Calculated properties

Formula; Symmetry; Theory; ħω_p [eV]; √⟨v_F²⟩ [×10⁵ m/s]; ρλ [×10⁻¹⁶ Ω m²]; Smallest intraband plasma frequency [eV]; Highest plasma frequency ωp in any direction [eV]; ρλ product along the best axis [×10⁻¹⁶ Ω m²]
PS₂Se₃Y₆; C2/m; DFT-r2SCAN; 3.74; 5.69; 21.3; 2.86; 4.12; 17.8